{"formula": "isolated neutral Mn–Kr atom pair", "case": "lowest electronic state found, spin-unrestricted", "xc": "scalar-relativistic MP2", "remark": "less sure, as one determinant describes the pair poorly; unlike r2SCAN's", "number of unpaired electrons (n_α − n_β) at r = 1.5 Å": 5}
{"formula": "amorphous In-Ga-Zn oxide (In:Ga:Zn = 3:1:1)", "case": "In atom (neighbours O at 2.07, 2.11, 2.13, 2.16 and 2.22 Å; nearest metal In at 3.25 Å; 3.79 Å from the defect) at an O vacancy (charge +1; the missing O was bonded to 1 In and 3 Zn; nearest metals In at 2.1 Å, Zn at 2.2 Å, Zn at 2.5 Å, Zn at 2.7 Å and Zn at 3.3 Å)", "xc": "HSE06 on r2SCAN geometries", "remark": "a learned potential made the glass; it may ionize in a larger cell; this form is never the stable one in HSE06", "s-projected atomic spin population (PAW sphere) [electrons]": 0.006, "p-orbital spin population in the atom's PAW sphere [electrons]": 0.002, "net spin of d character in the atom's projector augmented-wave sphere [electrons]": 0.000}
{"formula": "ordered Hf0.5Zr0.5O2", "sg": "P-1", "case": "tantalum interstitial, an ordered alloy", "xc": "HSE06", "remark": "a lower state may be missing; this method missed its lab check on levels", "zero-phonon line for hole capture in charge state +3 [eV]": 3.03, "E_rel (h⁺ capture at q = +3) [eV]": 0.77, "average vibrational quantum for hole capture by a center of charge +3 [meV]": 72, "S (Huang–Rhys, lower bound) for h⁺ capture at q = +3": 10.7, "classical activation barrier to radiationless hole capture at a centre of charge +3 [eV]": 1.65, "PL peak position for radiative hole capture by the +3 charge state [eV]": 2.26}
{"formula": "Al", "sg": "Fm-3m", "case": "oxygen atoms inserted at random interstitial positions, 12.0 per 100 lattice sites", "xc": "PBEsol", "ρ [g/cm3]": 2.80, "(V − V_perfect)/V_perfect at equal number of lattice sites (uncertainty ≥ 0.5 pp) [%]": 5.6}
{"formula": "beta-CdAu", "xc": "LAK", "remark": "not checked against measurements; the lattice has imaginary phonons at 295 K in one or more functionals", "ρ₀λ figure of merit in the constant-mean-free-path approximation [×10⁻¹⁶ Ω m²]": 9.34}
{"formula": "atomic silicon adsorbed as a layer on Al-terminated θ-CuAl2(001)", "case": "1.46 nm² cell", "xc": "r2SCAN+rVV10//rev-vdW-DF2", "remark": "not checked against measurements; at best metastable in rev-vdW-DF2", "adsorbate formation energy averaged over the layer, 16.4 nm⁻², with chemical potentials set by SiH4(g) and H2(g) [eV]": 0.12, "adsorbate formation energy averaged over the layer, 17.8 nm⁻², with chemical potentials set by SiH4(g) and H2(g) [eV]": 0.18}
{"formula": "bare Mo(110)", "case": "inhibitor layer of ethanethiol (bound by EtSH → C2H5S* + ½ H2), 1.54 nm² cell, 0.7 molecules per nm²", "xc": "r2SCAN+rVV10", "covered area fraction (van der Waals spheres)": 0.12, "largest opening diameter [angstrom]": 10.2, "mean height of the topmost atoms of the molecules above the surface [angstrom]": 5.0}
{"formula": "In-N bond oxidation in an aqueous medium with H2O2 as the oxidizing agent (InN represented by an In(OH)2(H2O)-NH2 cluster)", "case": "3 further explicit waters, etchant at 1 mol/L, multistep oxidation", "xc": "PBE0-D3(BJ)/SMD//B3LYP-D4", "remark": "this method missed its lab check; includes the metal's uptake of water; the metal may hold too few waters", "ΔG_RC relative to isolated reactants (T = 25 °C) [kJ/mol]": -9.8, "Gibbs free energy of the first transition state (In-O bond formation) relative to the separated reactants at 25 °C [kJ/mol]": 29.0, "ΔG of the intermediate vs. separated reactants (bond intact, new ligand other than H2O on the metal, 25 °C) [kJ/mol]": -2.2, "Gibbs energy of the second transition state relative to the separated reactants (In-O forms, N-O forms, In-N breaks and O-O breaks, 25 °C) [kJ/mol]": 131.5, "ΔG(separated reactants → product complex) at 25 °C [kJ/mol]": -87.1}